Simulation summary

Formula, System, Functional, Remark, Result
"free-standing ZrO2 slab (parent phase: monoclinic P21/c, orientation: (001), cation layers: 6)", "2×1 cell, bare, 2 Lu on Zr sites and 1 O vacancy per 54 Å² cell, dopants in the outermost cation layer", PBEsol on r2SCAN+rVV10 geometries, not checked against measurements, solution energy (taking up bixbyite Lu2O3 and giving off monoclinic ZrO2) 0.107 eV per Lu; change on doping in the vacuum-level step (face near the dopants minus far face) -0.83 eV
a free-standing (101) film of 6 cation layers cut from anatase (I41/amd) TiO2, "2×1 cell, bare, doped with 2 Lu for Ti and 1 O vacancy per 39 Å² cell, dopants in the second cation layer", r2SCAN+rVV10, not checked against measurements, solution energy (taking up bixbyite Lu2O3 and giving off rutile TiO2) 1.036 eV per Lu; change on doping in the vacuum-level step (face near the dopants minus far face) -0.34 eV